* SiO<sub>2</sub> (silica) (I-4m2), neutral O vacancy (site 1 of 3), supercell size: 30 atoms: GGA-PBEsol mean outward shift of the defect site's first shell of neighbours -0.198 Å, largest shift of a host atom 0.254 Å